r2SCAN run on RhPt2Ni2Al5 [P4/mmm] finished: lattice parameter a = 2.945 Å, cell length c = 15.13 Å, ρ_calc = 9.431 g/cm^3, average nearest-neighbour interatomic distance = 2.553 Å, minimum nearest-neighbour distance = 2.500 Å
HSE06 run on Cs₂AgNbSe₄ [C2/c], Sb substitutional on Se, 1 in 16 finished: lattice parameter a = 6.176 Å, length of lattice vector b = 14.93 Å, cell length c = 26.04 Å, mean dopant–neighbour distance over the 2 closest atoms = 2.710 Å, relative change in mean atomic volume = 1.317 %
r2SCAN run on HgZn₃Se₂Te₂ [R3m], As substitutional on Se (next to 1 Hg and 3 Zn), 25% As finished: lattice parameter a = 4.180 Å, cell length c = 42.67 Å, mean dopant–neighbour distance over the 4 closest atoms = 2.491 Å, relative change in mean atomic volume = -1.179 %
r2SCAN run on InGa₃B₂As₆ [Pm], P substitutional on As (site 3 of 6), 1 in 12 finished: lattice parameter a = 6.677 Å, length of lattice vector b = 3.843 Å, cell length c = 9.547 Å, mean dopant–neighbour distance over the 4 closest atoms = 2.363 Å, relative change in mean atomic volume = -1.077 %
r2SCAN run on Mg₄Rh₇As₆ [Im3̄m], Mn substitutional on Mg, 1 in 8 finished: lattice parameter a = 8.079 Å, mean dopant–neighbour distance over the 12 closest atoms = 2.867 Å, relative change in mean atomic volume = -0.193 %
r2SCAN run on potassium pentavanadate [P31m], S substitutional on O (site 1 of 4), 1 in 28 finished: lattice parameter a = 8.650 Å, cell length c = 5.269 Å, d_avg (doped site to nearest atom) = 2.078 Å, relative change in mean atomic volume = 4.183 %
PBEsol run on TaCrMo₄ [P2/m] finished: lattice parameter a = 4.398 Å, length of lattice vector b = 4.394 Å, cell length c = 5.157 Å, ρ_calc = 11.35 g/cm^3, average nearest-neighbour interatomic distance = 2.690 Å, avg. distance from Ta to its 8 NNs = 2.696 Å
r2SCAN run on CaZn₂Ga₃ [P6/mmm], Al substitutional on Zn, 1 in 12 finished: lattice parameter a = 5.599 Å, cell length c = 4.135 Å, mean dopant–neighbour distance over the 6 closest atoms = 2.640 Å, relative change in mean atomic volume = 0.534 %
HSE06 run on zinc tungstate [P2/c], Sc substitutional on Zn, 1 in 4 finished: lattice parameter a = 4.730 Å, length of lattice vector b = 5.727 Å, cell length c = 4.952 Å, mean dopant–neighbour distance over the 6 closest atoms = 2.115 Å, relative change in mean atomic volume = 1.206 %
HSE06 run on Sr2SnO4 [Cmce], Si substituting for Sn, 1 in 4 finished: lattice parameter a = 5.610 Å, length of lattice vector b = 12.48 Å, cell length c = 5.627 Å, mean dopant–neighbour distance over the 6 closest atoms = 1.840 Å, relative change in mean atomic volume = -5.013 %
HSE06 run on BaAl₄Se₇ [Pc] finished: lattice parameter a = 7.684 Å, length of lattice vector b = 6.581 Å, cell length c = 14.87 Å
r2SCAN run on Sc₂As [P6̄2m] finished: lattice parameter a = 7.329 Å, cell length c = 3.870 Å
r2SCAN run on jacobsite (manganese ferrite), Pt substitutional on Fe, 1 in 8 finished: lattice parameter a = 8.601 Å, mean dopant–neighbour distance over the 6 closest atoms = 2.033 Å, relative change in mean atomic volume = 0.984 %
r2SCAN+rVV10 run on 1T-niobium diselenide [P3̄m1], Pb substitutional on Nb, 25% Pb finished: lattice parameter a = 3.750 Å, cell length c = 6.036 Å, mean dopant–neighbour distance over the 6 closest atoms = 2.828 Å, relative change in mean atomic volume = 10.89 %
r2SCAN run on YNi₂Ge [P6₃/mmc] finished: lattice parameter a = 4.052 Å, cell length c = 9.130 Å, ρ_calc = 7.137 g/cm^3, average nearest-neighbour interatomic distance = 2.503 Å, minimum nearest-neighbour distance = 2.399 Å
r2SCAN run on Zn₂Sn₂AsP₂Sb [P1] finished: lattice parameter a = 5.875 Å, length of lattice vector b = 5.877 Å, cell length c = 7.180 Å, ρ_calc = 5.147 g/cm^3, average nearest-neighbour interatomic distance = 2.460 Å, avg. distance from As to its 4 NNs = 2.567 Å